Simulation summary

HSE06 hybrid DFT gives tetragonal Al5PtIr4 (No. 123) a calculated energy band gap of 0.00 eV. GW (G0W0 from PBE) predicts that thortveitite-type In2Si2O7 has a calculated energy band gap of 4.97 eV.